* ScSbS in #129: PBEsol B_0 82 GPa
* HfZrW2C4 in P2/m: PET-OMAD-S (machine-learned potential) B_0 283 GPa
* niobium tungsten rhenium telluride NbWRe₂Te₈ in #25: LDA calculated energy gap 0.00 eV
* iron cobalt manganese boride Fe₄Co₃MnB₄ in #38: PBEsol+DMFT calculated energy gap 0.00 eV
* intermetallic ZrPt₇ in #225: LDA electronic DOS in a window of about ±0.2 eV centered on the Fermi energy 1.032 states/eV per atom
* TaPt2Ni in I4/mmm: HSE06 E_f -0.77 eV/atom
* CaCd₂SSe₂ in #44: TPSS volume per atom 30.4 Å^3/atom
* N in P42/mnm, at 2 GPa: rVV10 effective mass of electrons 1.00 mₑ
* Ta₄Fe₂NiPdSn₄ in #82: r2SCAN E_f -0.15 eV/atom
* K2Cu in P6/mmm: PBEsol electronic DOS in a window of about ±0.2 eV centered on the Fermi energy 0.384 states/eV per atom, Fermi velocity averaged over the Fermi surface 6.519 10⁵ m/s, C11 11.67 GPa, C12 17.38 GPa, C13 1.44 GPa, C33 22.18 GPa
* nickel aluminum sulfide Ni₆AlS₂ in #107: PET-OMat-S (machine-learned potential) volume per atom 12.4 Å^3/atom
* SnS₂O₈ in #12, at 1 GPa: r2SCAN+rVV10 volume per atom 12.2 Å^3/atom
* Zn₈SeTe₇ in #25: TPSSh calculated minimum vertical band gap 1.805 eV, median energy of optical transitions 5.234 eV
* PbZnTe2 in R3m, +2% biaxial strain in the (0001) plane, other dimensions held: HSE06+D3 lowest zone-centre optic mode frequency (negative when imaginary) 21.04 1/cm
* AlBAs₂ in #8: HSE06@PBE calculated energy gap 1.14 eV
* SnGeSe₂ in #6, +1.5% uniaxial strain along [010], other dimensions held: r2SCAN+rVV10 avg. NN distance r_NN 2.631 angstrom, shortest Se–neighbor distance in the first coordination shell 2.539 angstrom, maximum first-shell Se–neighbour separation r_max 2.781 angstrom
* intermetallic CoAuSn₂ in #164: vdW-DF B_0 83 GPa
* potassium indium iodide KInI₃ in #146: PET-MAD-S 1.6+D3(BJ) (machine-learned potential) modulus of rigidity (Hill average) 5.23 GPa, Young's modulus E in the Hill approximation 14.03 GPa, C11 24.03 GPa, C12 13.66 GPa, C13 11.94 GPa, C33 15.50 GPa
* SiTe₂ in #194: r2SCAN+rVV10 (remark: doubtful) electronic DOS in a window of about ±0.2 eV centered on the Fermi energy 0.559 states/eV per atom
* C₁₃H₁₀P₄O₅ in #5: r2SCAN+D4 (remark: doubtful: the cell isn't fully relaxed) volume per atom 12.0 Å^3/atom
* C15 NbCo₂ in #227: MS2 electronic DOS in a window of about ±0.2 eV centered on the Fermi energy 1.411 states/eV per atom
* Mn4SiC2As in P-6m2: PBEsol (remark: not the ground state) C44 102.8 GPa, ν_VRH 0.312, aggregate compressional wave velocity V_P 6.646 km s⁻¹, transverse elastic wave velocity in the polycrystal 3.475 km s⁻¹, θ_D from the mean sound velocity 529.0 K
* CsCl-type NiMn, +1% biaxial strain in the (001) plane: PBEsol+SOC total magnetic moment per atom 2.14 μB/atom
* K₄Ge₄As₂SbP in #8: PBEsol directionally averaged hole effective mass (harmonic mean) 0.323 mₑ
* LaCoAl2 in Cmcm: PBE volume per atom 19.7 Å^3/atom
* BaCu2O4 in I41/a: HSE06 (remark: doubtful: it includes the strain energy of another functional's geometry) E_f -1.17 eV/atom
* Zr2SiC in P63/mmc: LDA volume per atom 15.6 Å^3/atom
* HfSc2Cu in P4/mmm: WC E_f -0.12 eV/atom
* Na₂Sc₂As₂O in #139, +3.6% uniaxial strain along [001]: PBEsol electronic DOS in a window of about ±0.2 eV centered on the Fermi energy 0.096 states/eV per atom, energy relative to the unstrained structure 5.007 meV per atom, axial stress under uniaxial loading (tensile positive) 2.244 GPa
* palladium sulfide Pd₃S in #63: PBEsol calculated energy gap 0.00 eV
* RuNi3Pt2 in P3m1, on the lattice of RuNi3Cu2: BLYP electronic DOS in a window of about ±0.2 eV centered on the Fermi energy 1.349 states/eV per atom, DOS spin polarization near E_F -38.91 %, largest on-site spin moment 0.613 μB
* titanium vanadium carbide Ti₂V₂C₃ in #166: PBEsol E_f -0.63 eV/atom